Li4CoTiO6 (P2/m, #10), bands: r2scan, kelvin: 600; r²SCAN+DMFT on the frontier bands at 600 K, paramagnetic; paramagnet's gap by DMFT on the frontier bands 1.2 eV; paramagnet's lasting local moment along one axis by DMFT on the frontier bands 1 μB
MnF3 (P2/c); r²SCAN+U+rVV10; formation energy -2.68 eV/atom [experimental value: MnF3 (C2/c): formation enthalpy -261 kcal/mol (298.15 K)]
ScGa(BO3)2 (R-3); PBE; magnetic moment 0.00 μB/atom
GdSeF (P4/nmm, #129); r2SCAN; formation energy -3.16 eV/atom
Gd2CI (P63/mmc); r2SCAN; magnetic moment 3.69 μB/atom
ordered Hf0.5Zr0.5Pd (Amm2, #38); r2SCAN; formation energy -0.68 eV/atom
Lu2MgGeO6 (P21/c); PBE; formation energy -2.80 eV/atom
Li5Ca3MnN6 (P21/m, #11); the RPA on formation and cohesion (on PBEsol's orbitals); cohesive energy by the RPA 3.53 eV per atom
Os3Pt (P63/mmc, #194); r2SCAN; magnetic moment 0.00 μB/atom
Na5AuO2Te (P4/mmm, #123); r2SCAN; formation energy -1.19 eV/atom
BaCuScSe3 (Cmcm, #63); HSE06; computed band gap 1.46 eV
LiMnTiBr6 (C2, #5); r²SCAN+U+rVV10; density 4.14 g/cm³; energy above competing phases -3 meV/atom